First-principles data

formula	symmetry	system	theory	remark	result
Y4SbSe3	R-3m	spin-orbit: if heavy	Ziman's formula (on r2SCAN's electron-phonon coupling, with PBEsol's spin-orbit correction)	-	rise of the phonon-limited resistivity with temperature at 300 K in r2SCAN, with any correction for spin-orbit coupling 0.346 % per K
Mg2SnSiAs4	I-4	-	r2SCAN	-	lattice thermal conductivity along a at 300 K by the Boltzmann equation in r2SCAN 14.44 W/(m K); lattice thermal conductivity along b at 300 K by the Boltzmann equation in r2SCAN 14.44 W/(m K); lattice thermal conductivity along c at 300 K by the Boltzmann equation in r2SCAN 14.51 W/(m K); free path beyond which half of the heat is carried at 300 K by the Boltzmann equation in r2SCAN 230.3 nm; mean lattice thermal conductivity with one isotope of each element at 300 K by the Boltzmann equation in r2SCAN 14.77 W/(m K); share of the heat-carrying phonons' scattering that is by four-phonon collisions at 300 K by the Boltzmann equation in r2SCAN 9.2 %
RhAuSn2	P-3m1	-	r2SCAN	-	root-mean-square Fermi velocity 9.80 10⁵ m/s; plasma frequency along a 7.69 eV; plasma frequency along b 7.69 eV; plasma frequency along c 5.01 eV
Sr2GdBiO6(111) slab	P21/c	-	r2SCAN	-	surface energy 1.1 J/m2
Ga2SiTe	I-42d	-	an optimally tuned hybrid (PBE-based)	-	tuned share of exact exchange at short range 23.0 %; spread of the Wannier function that it's tuned on 2.78 Å²
Sc2TeS	R3m	-	r2SCAN	only rough, in a semimetal	ratio of the second-greatest to the greatest of the three principal plasma energies 1
OsSn	P213	-	r2SCAN	-	lattice thermal conductivity along a at 300 K by the Boltzmann equation in r2SCAN 3.41 W/(m K); lattice thermal conductivity along b at 300 K by the Boltzmann equation in r2SCAN 3.41 W/(m K); lattice thermal conductivity along c at 300 K by the Boltzmann equation in r2SCAN 3.41 W/(m K); free path beyond which half of the heat is carried at 300 K by the Boltzmann equation in r2SCAN 21.8 nm; mean lattice thermal conductivity with one isotope of each element at 300 K by the Boltzmann equation in r2SCAN 3.43 W/(m K); share of the heat-carrying phonons' scattering that is by four-phonon collisions at 300 K by the Boltzmann equation in r2SCAN 5.0 %
indium monosulfide (InS)	P63/mmc	-	derived from AMSET without the carriers' screening of phonons (r2SCAN's bands fitted to HSE06's, with spin-orbit coupling), and from the phonons' Boltzmann equation (r2SCAN+rVV10)	-	peak figure of merit with electrons at 600 K for the lattice scaled from 300 K 0.061